First-principles data

| Formula | Symmetry | Case | Functional | Remark | Result |
|---|---|---|---|---|---|
| post-perovskite CaIrO₃ | - | - | r2SCAN meta-GGA | - | states at Fermi level with spin-orbit coupling 0.28 per eV per atom |
| Rb₃K₂UO₆ | C2/m | - | r2SCAN meta-GGA | - | formation energy -2.2 eV/atom |
| Cu₂ZnSnS₄ | P-42c | - | HSE06+SOC | - | undoped carriers of each sign (600 K) 1.2e+14 per cm³ |
| BeSnP2 | I-42d | interstitial Sn, in the growth that favours it most | r²SCAN with HSE06 band edges | further charges may be stable | formation energy with Fermi level at valence band top (charge +4) 2.95 eV; formation energy with Fermi level at valence band top (charge +3) 2.71 eV; formation energy with Fermi level at valence band top (charge +2) 3.13 eV |
| Y₄Al₂O₉ | P2₁/c | Yᵢ, at the allowed chemical potentials that minimize its formation energy | r²SCAN with HSE06 band edges | - | formation energy with Fermi level at valence band top (charge +1) 0.20 eV |
| BSeF | R3m | at 600 K | r²SCAN+rVV10 | - | lattice thermal conductivity within one 100 nm grain (a) 6.8 W/(m K); lattice thermal conductivity within one 100 nm grain (b) 6.8 W/(m K) |
| alpha-Bi₂Te₃ | - | - | r²SCAN+SOC | The undoped crystal's own electrons and holes change the coefficient by 10 μV/K or more up to 10¹⁹ per cm³ at 300 K, up to 10²⁰ at 600 K and up to 10²⁰ at 900 K, and the second set's often at heavier doping and lower temperature too. Those values hang on the gap, and on giving electrons and holes the same relaxation time. r2SCAN usually makes a gap too narrow. HSE06 gives these bands a gap of 0.09 eV | undoped Seebeck coefficient (a, 300 K) 8 μV/K; undoped Seebeck coefficient (a, 900 K) -8 μV/K |
| HfZrAgAu | P4mm | 197Au Mössbauer spectroscopy | r2SCAN meta-GGA | - | quadrupole splitting (Au) -2.02 mm/s; field gradient Vzz (Au) -19.0 ×10²¹ V/m²; field gradient's asymmetry (Au) 0.00 |
| CaY₂RhO₆ | P2₁/c | - | r2SCAN meta-GGA | - | elastic constant (C46) -4.8 GPa |
| BaSi₇N₁₀ | Pc | - | r2SCAN meta-GGA | signs depend on the cell's orientation | second-harmonic coefficient (d33) 0.13 pm/V; second-harmonic coefficient (d11) 0.00 pm/V |
| Pb₃GeO₅ | P2₁ | Al_Ge, at the allowed chemical potentials that minimize its formation energy | r²SCAN with HSE06 band edges | further charges may be stable | formation energy with Fermi level in mid gap 0.40 eV |
| VNi₂B₄ | Immm | - | r2SCAN meta-GGA | - | lowest plasmon 23.83 eV; width of hyperbolic range 0.00 eV |
| Au₂Zn₈In | C2/m | 197Au Mössbauer spectroscopy | r2SCAN meta-GGA | - | quadrupole splitting (Au) -2.02 mm/s; field gradient Vzz (Au) -17.1 ×10²¹ V/m²; field gradient's asymmetry (Au) 0.84 |
| La₃IrPd | P-1 | 193Ir Mössbauer spectroscopy | r2SCAN meta-GGA | - | quadrupole splitting (Ir) -6.33 mm/s; field gradient Vzz (Ir) -39.2 ×10²¹ V/m²; field gradient's asymmetry (Ir) 0.55 |
| BaIrCuGa | R3m | - | r2SCAN meta-GGA | - | quadrupole coupling size (Ir) 565 MHz; highest NQR line (Ir) 282 MHz |
| amorphous AsSbTe (atomic ratio As:Sb:Te = 18:29:53) | - | - | r²SCAN with HSE06's shift | a learned potential made the glass; this method failed a lab check: Tauc gap, between like materials | calculated Tauc gap 0.653 eV |
| CaCrNiP2 | I-4m2 | - | r²SCAN+SOC | - | orbital moments (spins along c, Ca) -0.002 μB; orbital moments (spins along a, Ca) -0.001 μB; orbital moments (spins along a, Cr) -0.001 μB |
| AlVWO₆ | P-31c | - | r²SCAN+SOC | - | orbital moments (spins along c, V) -0.041 μB; orbital moments (spins along [1 −1 0], V) -0.037 μB |
| Ti₃Fe₂Al₃ | P-62m | - | r²SCAN+SOC | - | magnetic anisotropy constant -0.47 MJ/m³; magnetic anisotropy energy -0.18 meV per magnetic atom |
| Zr₄MnZn₃ | P4/mmm | - | r2SCAN meta-GGA | - | mean spins with what they induce (Mn) 1.8 μB |
| Mn2NiIr | I-4m2 | - | r2SCAN meta-GGA | - | quadrupole coupling size (Ir) 99.3 MHz; highest NQR line (Ir) 51.1 MHz |
| SmZnTl | P6₃/mmc | - | r2SCAN meta-GGA | - | energy above hull 48 meV/atom; formation energy with spin-orbit coupling -0.459 eV/atom |
| Au₂Zn₄Ga | C2/m | 197Au Mössbauer spectroscopy | r2SCAN meta-GGA | - | quadrupole splitting (Au) -1.66 mm/s; field gradient Vzz (Au) -14.2 ×10²¹ V/m²; field gradient's asymmetry (Au) 0.78 |
| Zr₅Ru₄Au | P4/mmm | - | r2SCAN meta-GGA | - | field gradient Vzz (Au) 2.24 ×10²¹ V/m²; field gradient's asymmetry (Au) 0.00; quadrupole coupling size (Au) 29.6 MHz; highest NQR line (Au) 14.8 MHz |
| Sc₂RuAu | P4/mmm | - | r2SCAN meta-GGA | - | field gradient Vzz (Au) -12.0 ×10²¹ V/m²; field gradient's asymmetry (Au) 0.00; quadrupole coupling size (Au) 159 MHz; highest NQR line (Au) 79.4 MHz |
| Li₂CrTiSe₄ | P2/m | - | r2SCAN meta-GGA | - | mean Bader charge (Li) 0.90 e; mean Bader charge (Cr) 1.27 e; mean Bader charge (Ti) 1.64 e; mean Bader charge (Se) -1.18 e |
| Zr₂FeRu₅B₂ | P4/mbm | - | r²SCAN+SOC | - | orbital moments (spins along a, Fe) 0.058 μB |
| HgCd₂Te₃ | Cc | - | r²SCAN+rVV10 | - | rms displacement along one axis at 0 K (Hg) 0.049 Å; rms displacement along one axis at 0 K (Cd) 0.050 Å; rms displacement along one axis at 0 K (Te) 0.043 Å |
| Rb2Sc2US6 | C2/m | - | r²SCAN+rVV10 shifted to the HSE06 gap | - | onset of direct absorption at 10 per μm 4.51 eV |
| Ba3V2S7 | P63 | - | r²SCAN+rVV10 | - | rms displacement along one axis at 0 K (Ba) 0.043 Å; rms displacement along one axis at 0 K (V) 0.044 Å; rms displacement along one axis at 0 K (S) 0.057 Å |
| SrFeF₅ | C2/c | - | r²SCAN+SOC | - | orbital moments (spins along b, Fe) 0.012 μB; orbital moments (spins along [1 0 0.27], Fe) 0.010 μB |
| Ag₆Zn₃F₁₄ | P3 | - | r²SCAN shifted to the HSE06 gap | - | direct absorption at 589 nm 14 per μm |